First-principles data

r2SCAN predicts that orthorhombic BaAg3Al5 (Cmcm) has a ρλ product along the least favorable axis of 31.3 ×10⁻¹⁶ Ω m².
r2SCAN gives rhombohedral Ca2Cu5Zn12 (R-3m) a ρλ product along the least favorable axis of 16.5 ×10⁻¹⁶ Ω m².